Task: estimate the r2SCAN result for orthorhombic ordered Sr0.5Ca0.5Si (space group #26).
Answer: volume-normalised absorption cross-section of a small spherical particle in water over 400–700 nm 11 μm²/μm³ and volume-normalised absorption cross-section of a small spherical particle in water over 700–1350 nm 5.2 μm²/μm³

Q: What does r2SCAN+rVV10 shifted to the HSE06 gap give for CsLi2AcSb2 (space group P-3m1)?
A: The computed absorption threshold measured from the band-gap energy is 0.51 eV, the photon energy at which the direct absorption coefficient reaches 10 μm⁻¹ is 1.97 eV, the direct absorption coefficient at 589 nm is 22 per μm and the limiting efficiency of a 0.5-micrometre-thick solar cell based on the direct absorption spectrum is 18.2 %.

Task: estimate the r2SCAN result for hexagonal Nb4C3As (space group #194).
Answer: first-neighbor distance r(Nb–C) 2.20 Å and first-neighbor distance r(Nb–As) 2.67 Å

Q: What does r2SCAN+rVV10 give for YTe2Se (space group Cmcm)?
A: The average QTAIM charge of Y is 1.92 e, the average QTAIM charge of Te is -0.29 e and the average QTAIM charge of Se is -1.34 e.

Task: estimate the r2SCAN result for tetragonal Rb3BeH5 (space group #140).
Answer: first-neighbor distance r(Be–H) 1.47 Å and first-neighbor distance r(Rb–H) 2.80 Å

Task: estimate the r2SCAN result for orthorhombic ZrNiP2 (space group #62).
Answer: n(Zr 4d) per atom summed over filled states 3.1, mean energy of the filled zirconium 4d states measured from the Fermi level -3.09 eV, n(Ni 3d) per atom summed over filled states 8.8, mean energy of the filled nickel 3d states measured from the Fermi level -2.83 eV, n(P 3p) per atom summed over filled states 3.7 and mean energy of the filled phosphorus 3p states measured from the Fermi level -4.08 eV

Task: estimate the r2SCAN result for tetragonal Y2Co2B2CN (space group #99).
Answer: first-neighbor distance r(B–N) 1.48 Å, first-neighbor distance r(B–C) 1.53 Å, first-neighbor distance r(Co–B) 2.08 Å, first-neighbor distance r(Y–N) 2.38 Å and first-neighbor distance r(Y–C) 2.42 Å

Task: estimate the r2SCAN+rVV10 result for C11H11BrN2O2 (space group P21).
Answer: formation enthalpy -0.10 eV per atom

Task: estimate the r2SCAN result for La2In5Ge (space group Pbam).
Answer: n(La 5d) per atom summed over filled states 2.5, mean energy of the filled lanthanum 5d states measured from the Fermi level -2.24 eV, n(La 4f) per atom summed over filled states 0.1, mean energy of the filled lanthanum 4f states measured from the Fermi level -1.18 eV, n(In 5s) per atom summed over filled states 1.2 and mean energy of the filled indium 5s states measured from the Fermi level -5.15 eV

Task: estimate the r2SCAN+rVV10 result for monoclinic TlCu2PdBr8 (space group #10).
Answer: formation enthalpy -0.42 eV per atom

Q: What does r2SCAN+U give for BaTbMn2O6 (space group P21/c)?
A: The density of states at the Fermi level is 0.12 per eV per atom.

Q: What does r2SCAN give for NbFeRuIr (space group Pmmm)?
A: The reflectance at 450 nm is 61 %, the reflectance at 550 nm is 61 %, the reflectance at 633 nm is 59 % and the reflectance at 650 nm is 59 %.

Task: estimate the r2SCAN result for monoclinic VZn13 (space group #12).
Answer: net magnetization 0.00 μ_B/atom

Task: estimate the r2SCAN + spin-orbit coupling result for monoclinic Na3BiO4 (space group #13).
Answer: valence-band spin-splitting energy 0.00 meV, linear spin-splitting coefficient for holes 0.00 eV Å, energy separation of the spin-split conduction bands 0.00 meV and spin-splitting parameter α of the conduction band 0.00 eV Å

Task: estimate the r2SCAN result for hexagonal Mg3IrIn3 (space group #194).
Answer: D(EF) with spin-orbit interaction 0.38 per eV per atom

Task: estimate the r2SCAN+U result for tetragonal Cs2PuO4 (space group #139).
Answer: net magnetization 0.00 μ_B/atom